{"compound": "GaN(0001) with a mixed termination of 75% Ga–NH₂ and 25% Ga–NH₃, after Cl replaces 5.7 × 10¹⁴ NH₂ per cm²", "system": "reaction NH2(surface) + HCl(g) → Cl(surface) + NH3(g), periodic surface cell, 1.05 nm² in area", "method": "HSE06//r2SCAN+rVV10", "remark": "not checked against measurements; the polar slab has an unscreened field", "avg. reaction energy, zero to current coverage [eV]": -0.98, "mean energy change of the reaction on going from 2.9 nm⁻² to this coverage [eV]": -0.82}
{"compound": "polar orthorhombic HfO₂ (Pca2₁) with N on 3.12% of anion sites, charge-compensated by vacancies on 1.56% of O sites", "system": "epitaxially constrained to the polar phase's +2% biaxially strained (111) plane, in its own most stable orientation, Hf₃₂O₆₁N₂ cell", "method": "r2SCAN", "remark": "not checked against measurements", "relative energy (polar Pca2_1 film = 0) [meV per formula unit]": 0.0}
{"compound": "interstitial Ti in amorphous HfO₂", "system": "charge state q = 0, lowest-energy site per supercell, averaged over supercells", "method": "HSE06 on r2SCAN geometries", "remark": "not checked against measurements; a learned potential made the glass; an electronic state is unsure; the glass settled further in some cells; this method may prefer other sites", "solution energy (atomic Ti reference) [eV]": -3.52}
{"compound": "m-zirconium(IV) oxide", "system": "Mn dopant on a Zr site, charge +2, spin 1/2, about C1 symmetry, nucleus: O with 1 Mn at 1.87 Å and 2 Zr at 2.10 Å, 1.87 Å from the atom with the most spin", "method": "HSE06", "remark": "the ground state is unsure; may be spin-contaminated", "oxygen-17 hyperfine interaction tensor eigenvalue closest to zero [MHz]": -7.45, "intermediate-magnitude principal value of the ¹⁷O hyperfine tensor [MHz]": -15.5, "principal component of A(¹⁷O) with the largest absolute value [MHz]": 31.2, "core correction A1c to the ¹⁷O Fermi-contact hyperfine coupling [MHz]": -5.80}
{"compound": "cubic calcium difluoride", "space_group": "Fm3̄m", "system": "F interstitial neighboring a Na dopant on a Ca site, charge 0, Cs symmetry, local vibrational mode: the 2nd highest of 3, mainly a stretch of Ca-F", "method": "RPBE at r2SCAN's lattice", "remark": "the structure may be metastable in r2SCAN; the structure changed as it relaxed; may lie within the host's longitudinal optical band", "harmonic frequency calculated in the 72-atom host supercell with one k-point [cm-1]": 463}
{"compound": "Ga-Zn-O in the amorphous phase (Ga:Zn at. ratio 1:2)", "system": "Zn atom (bonded to 4 O; 2.52 Å from the defect) at an O vacancy holding two H (charge +2; as one H on metal and a hydroxyl; the missing O was bonded to 1 Ga and 3 Zn; nearest metals Ga at 1.7 Å, Zn at 2.3 Å, Zn at 2.8 Å, Zn at 3.0 Å and Zn at 3.4 Å)", "method": "r2SCAN", "remark": "such values missed their lab check; a learned potential made the glass", "⁶⁷Zn quadrupolar coupling constant C_Q [MHz]": -19.1, "EFG asymmetry parameter η": 0.69}
{"compound": "reaction Ru(cymene)(chd)* → Ru(chd)* + cymene* on Ru(10-11)", "system": "chd: 1,3-cyclohexadiene, cymene: p-cymene", "method": "harmonic transition-state theory on rev-vdW-DF2", "remark": "this method missed its lab check on barriers; an adsorbate's ring lies on the surface, and has nearly left its metal; the program warned about an electronic state; the path may rise further; only an estimate, as no saddle converged", "log10 kb (s⁻¹ per site, unit coverages) at 300 °C": -29.1}
{"compound": "beta-Si3N4", "space_group": "P63/m", "system": "Mg on Si's site next to Si on N's site, in its lowest form at each charge", "method": "HSE06", "remark": "the supercell may bias an open shell's anisotropy; not checked against measurements", "ΔE^f (q = 0, hydrostatic, ΔV/V0 = -1.5%) [meV]": 158, "ΔE^f (q = 0, hydrostatic, ΔV/V0 = +1.5%) [meV]": -170, "formation enthalpy change of the defect in charge state 0 with -2% equibiaxial strain in the (001) plane [meV]": 626, "formation enthalpy change of the defect in charge state 0 with +2% equibiaxial strain in the (001) plane [meV]": -746, "E_form(ε = -1%) − E_form(ε = 0), uniaxial σ ∥ [100], q = 0, lowest-energy orientation [meV]": 56, "E_form(ε = +1%) − E_form(ε = 0), uniaxial σ ∥ [100], q = 0, lowest-energy orientation [meV]": -170}
{"compound": "aqueous half-reaction [TeOF4(OH)]⁻ + 2 H⁺ + 2 e⁻ ⇌ [TeF4(OH)]⁻ + H2O", "method": "DLPNO-CCSD(T)/CBS//B3LYP-D4 plus ωB97M-V/SMD solvation with no outer waters", "remark": "the same calculation in ωB97M-V/SMD missed its lab check; the method's mean absolute error on like measurements is 0.29 V", "standard redox potential (vs. SHE) [V]": 1.17}
{"compound": "amorphous indium gallium zinc oxide with an atomic ratio of In:Ga:Zn = 1:4:1", "system": "O atom (bonded to 1 In and 2 Ga; 2.94 Å from the defect) at interstitial H (charge -1; as a hydroxyl; nearest metals Ga at 2.4 Å, Ga at 2.7 Å, In at 2.8 Å, In at 3.0 Å and Ga at 3.1 Å)", "method": "r2SCAN", "remark": "not checked against measurements; a learned potential made the glass; metals trap two of the electrons, and in HSE06 such forms are almost never as stable as charge +1; without the cell's charged background, about 0.2 eV higher per unit of positive charge; with the core hole its sign may differ", "O 1s binding energy shift in the initial-state approximation, relative to the O mean in the pristine film [eV]": -0.68, "O 1s BE shift (initial state only, same atom, defective minus pristine) [eV]": 0.14}
{"compound": "decomposition of surface-bound CH₂CH(CH)O to surface-bound CHCH(CH)O and hydrogen adatom on Rh(100)", "method": "r2SCAN+rVV10//rev-vdW-DF2", "remark": "not checked against measurements", "reaction energy for separately adsorbed reactants and products [eV]": 0.03}
{"compound": "ZrB2", "space_group": "P6/mmm", "system": "V on Zr's site", "method": "r2SCAN", "remark": "not checked against measurements; may not be converged with the cell's size", "defect formation energy of dissolved V, chemical potentials fixed by bulk V and bulk Zr [eV]": 1.87}
{"compound": "extra hydrogen atom in an interstitial position near the SiO₂/SiC(11̄00) boundary (4H polytype)", "system": "5.6 Å from interface 2 in a-SiO₂, bonded to 1 O for q = +1 and to 1 O for q = -1", "method": "HISS", "remark": "one site in one model; shallow levels aren't counted; includes a wider rearrangement of the stack; its rebonding leaves an atom further out short of a bond; involves a charge that breaks a bond of the interface's own; the H stays a proton, with its electrons on the stack's own atoms; its depth differs with its charge", "lowest-formation-energy charge state with the Fermi level at the valence band edge of 4H-SiC [e]": 1, "equilibrium defect charge with EF aligned to the bottom of the conduction band of 4H-SiC [e]": -1}
{"compound": "0.5 ML O(3-fold hollow)/Mo(110)-(2×1)", "system": "C atom (in C3H8N; bonded to 3 H and N) of reacted Zr(NEtMe)4 (split into C9H24N3Zr (on Mo and O) and C3H8N (on Mo)), areal coverage of 0.55 per square nanometer", "method": "r2SCAN ΔSCF on r2SCAN+rVV10 geometries", "remark": "not checked against measurements; other products may be lower", "core-level C 1s binding-energy shift (relative to C bonded to 3 H and N in gaseous Zr(NEtMe)4, a mean over 4 such atoms, after adding the adsorbate-free surface's work function) [eV]": -0.73, "initial-state part of the C 1s shift (relative to C bonded to 3 H and N in gaseous Zr(NEtMe)4, a mean over 4 such atoms, after adding the adsorbate-free surface's work function) [eV]": 1.51, "final-state (screening) part of the C 1s shift (relative to C bonded to 3 H and N in gaseous Zr(NEtMe)4, a mean over 4 such atoms, after adding the adsorbate-free surface's work function) [eV]": -2.24}
{"compound": "antiferrodistortive strontium titanium trioxide", "system": "Tc dopant on a Ti site, charge +2, spin 1/2, about C1 symmetry, nucleus: O with 1 Tc at 1.97 Å, 1 Ti at 1.98 Å and 2 Sr at 2.71 to 2.75 Å, 1.97 Å from the atom with the most spin", "method": "HSE06", "remark": "some of the distortion may be the host's own", "PAW-sphere p spin population of the atom [electrons]": 0.039}
{"compound": "gas-phase reaction CrCp2 → CrCp + Cp", "method": "a collision-limit estimate on CCSD(T)//PBE0-D3(BJ)", "remark": "not checked against measurements; a ground state's spin is unsure; the program warned about an electronic state", "log10(k∞,max/s⁻¹) at 200 °C": -26.4, "log10(k∞,max/s⁻¹) at 300 °C": -18.2, "log10(k∞,max/s⁻¹) at 400 °C": -12.4}